Simulation summary

PaCuSi (P63/mmc) by r²SCAN => formation energy -0.47 eV atom⁻¹
Ti7Zn2In3 (Fmmm) by r²SCAN => formation energy -0.20 eV atom⁻¹
ThAu2Rb2Se4 (C2/m, #12) by r2SCAN+rVV10 => formation energy -1.20 eV atom⁻¹
MgIr2Ga3 (Cmmm) by r²SCAN => formation energy -0.46 eV atom⁻¹